Calculated properties

Compound & Symmetry & Case & Method & Result \\
\hline
RbPbSb & Imm2 & temperature: 600 & scattering in proportion to the density of states in r2SCAN with spin-orbit coupling & Seebeck coefficient S at 600 K and zero doping for a scattering rate proportional to the density of states 232 uV/K \\
NdN & Fm-3m & temperature: 600 & scattering in proportion to the density of states in r2SCAN with spin-orbit coupling & Seebeck coefficient S at 600 K and zero doping for a scattering rate proportional to the density of states -133 uV/K \\
beta-BiI & C2/m, monoclinic & - & Boltzmann transport with scattering in proportion to the density of states (r2SCAN's bands fitted to HSE06's, with spin-orbit coupling) & Seebeck coefficient S at 600 K and zero doping for a scattering rate proportional to the density of states -52 uV/K; thermopower at 600 K for electron doping of 10²⁰ cm⁻³ in the DOS scattering model 3 uV/K; p-type Seebeck coefficient S (10²⁰ cm⁻³, 600 K, DOS-proportional scattering) -19 uV/K \\
GaGeTe & R-3m & temperature: 600 & scattering in proportion to the density of states in PBEsol with spin-orbit coupling & Seebeck coefficient S at 600 K and zero doping for a scattering rate proportional to the density of states -61 uV/K \\
Y$_2$SiCl$_2$ & P6$_3$mc, hexagonal & temperature: 600, bands: hse06 & Boltzmann transport with scattering in proportion to the density of states (r2SCAN's bands fitted to HSE06's, with spin-orbit coupling) & Seebeck coefficient S at 600 K and zero doping for a scattering rate proportional to the density of states -263 uV/K \\
As2Te2S & R-3m & temperature: 600 & scattering in proportion to the density of states in r2SCAN with spin-orbit coupling & Seebeck coefficient S at 600 K and zero doping for a scattering rate proportional to the density of states -272 uV/K \\
NiHfS2 & P63mc & temperature: 600 & scattering in proportion to the density of states in r2SCAN & Seebeck coefficient S at 600 K and zero doping for a scattering rate proportional to the density of states 605 uV/K \\